First-principles data

1. Ta2CuAl5 (P4/mmm): PET-OMAD-S (machine-learned potential) lowest optical phonon frequency at Γ (imaginary shown as negative) 70.81 cm-1
2. Mg2Cu6B (Fm-3m): HSE06 mean density of states in a window of roughly ±0.2 eV centred on E_F 0.218 states/eV per atom
3. In₅As₂Sb₃ (Imm2, #44): PET-OMAD-S (machine-learned potential) bulk elastic modulus 46 GPa
4. Hf-Ag-Cu compound Hf₂AgCu (P4mm, #99): PBEsol ΔE_f -0.14 eV atom⁻¹
5. silver zinc lead selenide (Ag₂ZnPbSe₄) (I-4, #82): HSE06 calculated direct band gap 0.225 eV
6. cubic BP, +1% uniaxial deformation along [110]: HSE06 calculated band-gap energy 1.86 eV [measured: unstrained BP (zinc blende, F-43m): band gap = 2.0 eV]
7. Au-Ag-In compound AuAg₄In (P3m1, #156): OFR2 ΔE_f 0.02 eV atom⁻¹
8. molybdenum arsenide (MoAs) (P-6m2, #187), -1% uniaxial deformation along [0001]: HSEsol+SOC calculated band-gap energy 0.00 eV
9. Ga5Sc3N8 (P3m1): PET-OMAD-S (machine-learned potential) (remark: without LO-TO splitting) highest-frequency Γ mode without LO–TO splitting 686 cm-1
10. In2AlAs2Sb (Cm): TPSSh calculated band-gap energy 0.70 eV
11. Bi2ScO4F (C2/m): r2SCAN (remark: without LO-TO splitting) highest-frequency Γ mode without LO–TO splitting 541 cm-1
12. silver iron selenide (AgFeSe₂) (I-42d, #122), at the lattice parameters of AgFeS₂: r2SCAN largest local magnetic moment (spin contribution) 3.277 Bohr magnetons
13. Sc2S3 (P-3m1): LDA calculated band-gap energy 1.42 eV [measured: Sc2S3 (Fddd): band gap = 2.8 eV]
14. Ru-In compound RuIn₃ (P4₂/mnm, #136), uniaxial ε_[110] = +2.4%, ε_⊥ = 0: MACE-MPA-0 (machine-learned potential) lowest optical phonon frequency at Γ (imaginary shown as negative) 45.92 cm-1
15. AlNb2W3 (P2/m): HSE06 mean density of states in a window of roughly ±0.4 eV centred on E_F 0.516 states/eV per atom, Γ-point frequency of the computational cell's topmost phonon branch 339.6 cm-1
16. Hf-Mg compound HfMg (P4/nmm, #129): HSE06 calculated band-gap energy 0.00 eV